Computed values

1. ScCu3Ga2 (P63/mmc, no. 194): MACE-MPA-0 (machine-learned potential) (remark: without LO-TO splitting) highest phonon wavenumber at q = 0 (without LO–TO splitting) 208 cm^-1
2. Fe6CoPt (P4/mmm, no. 123): DFT-PBEsol mean density of states in a window of roughly ±0.4 eV centred on E_F 0.799 states/eV per atom, spin polarization P close to the Fermi level -37.35 %, largest single-site spin moment (m_max) 2.686 μ_B